First-principles data

[HSE06] ordered Cd0.25Hg0.75Se (I-42m, #121): calculated widest gap near the Fermi level = 0.206 eV, calculated gap between filled and empty levels = 0.206 eV
[PET-OMat-S (machine-learned potential)] Sc6P2As3Sb (C2/m, #12): volume = 20.8 Å³/atom
[PBEsol] CrMnAl2 (P4mm): elastic constant C13 = 123.1 GPa, elastic constant C33 = 214.3 GPa, elastic constant C44 = 179.0 GPa, Poisson's ratio (Hill average) = 0.206, longitudinal speed of sound in a polycrystal = 7.918 km/s, transverse speed of sound in a polycrystal = 4.817 km/s
[EV93] GdMnGe2O7 (Cmme, #67), neutral Ar in an interstitial position, 44-atom cell: net spin moment of the cell = 44 μB, largest spin moment on one atom = 6.762 μB